compound & symmetry & case & method & remark & result \\
\hline
kesterite CZTSe & - & point defect S_{Se}, on 1 of 20 sublattice sites & DFT (r2SCAN) & - & energy of substitution -0.20 eV \\
Ag8In2Sn & C2/m & - & PET-MAD-S 1.6 (machine-learned potential) & - & average volume per atom 18.8 Å^3/atom \\
Y2Ni4ZnAs3 & P-4m2 & neutral Ni vacancy (site 3 of 3), 30-atom cell, from the pure elements & hybrid DFT (HSE06) & doubtful: it includes the strain energy of another functional's geometry & ΔEf 0.66 eV \\
ZrPd5In4(1 0 1) slab & P4/mmm & 6.5 Å slab & DFT (PBEsol) & - & work function φ 4.37 eV \\
PdAg5 & Cmmm & (100) surface, 6.1 Å film & DFT (r2SCAN) & - & average nearest-neighbor distance 2.820 Å; slab thickness d between the centres of the outermost atoms 4.139 Å; separation of the closest pair of atoms 2.791 Å \\
MoAl5 & R-3c & point defect Si_{Al} (next to 9 Al and 3 Mo), on 1 of 40 sublattice sites & MACE-MPA-0 (machine-learned potential) & - & energy of substitution 0.47 eV \\
Sr2Au4Ga3Ge & C222 & point defect In_{Ga} (4-fold site), on 1 of 9 sublattice sites & vdW-DF2 & doubtful: it relaxed to a cell whose proportions differ from the given one's by over 8% & energy of substitution 0.11 eV \\
CaTl2O4 & Cmcm & point defect V_{Tl}^×, 42-atom supercell, elemental reference states & MACE-MPA-0 (machine-learned potential) & - & ΔEf 3.89 eV \\
Zn3Al4Ga & R-3m & - & DFT (r2SCAN) & - & average volume per atom 15.5 Å^3/atom \\
Mg6Te5Se & C2/m & - & DFT (r2SCAN) & - & enthalpy of formation -1.05 eV atom⁻¹ \\
In3BiTe4 & I4/mmm & (100) surface, 6.2 Å film & hybrid DFT (HSE06) & doubtful & N(E) within ~0.2 eV of EF 0.329 states/eV per atom \\
CdZn4Se4Te & R3m & (11-20) surface, 4.1 Å film & HISS+SOC & doubtful: it includes the strain energy of another functional's geometry & E_surf 0.23 J/m^2 \\